Calculated properties

Rb3CrPu2Se6 (rubidium chromium plutonium selenide) (space group C2/m) / r2SCAN+rVV10 / formation energy per atom -1.54 eV atom⁻¹